We ran PET-OMat-S (machine-learned potential) on Fe₂SeTe in P6̄m2, No. 187 and found that its shear modulus (Hill average) is 16.45 GPa, its Young's modulus (Hill average) is 45.22 GPa, its elastic constant C11 is 110.8 GPa, its elastic constant C12 is 76.02 GPa, its elastic constant C13 is 39.93 GPa and its elastic constant C33 is 60.04 GPa.
When MoWN₂ in P3m1, No. 156 is calculated with PET-OMat-S (machine-learned potential), the shear modulus (Hill average) is 65.90 GPa, the Young's modulus (Hill average) is 183.2 GPa, the elastic constant C11 is 337.2 GPa, the elastic constant C12 is 218.5 GPa, the elastic constant C13 is 207.9 GPa and the elastic constant C33 is 629.8 GPa.
We ran PET-MAD-S 1.6+D3(BJ) (machine-learned potential) on bismuth bromide in C2/m, No. 12 and found that its shear modulus (Hill average) is 6.57 GPa and its Young's modulus (Hill average) is 16.66 GPa.
When Al₃GaPSbAs₂ in Pm, No. 6 is calculated with PET-OMAD-S (machine-learned potential), the shear modulus (Hill average) is 33.88 GPa, the Young's modulus (Hill average) is 86.45 GPa, the highest zone-centre vibration of the computed cell is 411.3 cm⁻¹, the energy of mixing from GaAl3PAs3 and GaAl3PSb3 in the Pm structure is 19.78 meV/atom, the Poisson's ratio (Hill average) is 0.276 and the Vickers hardness (empirical estimate) is 5.116 GPa.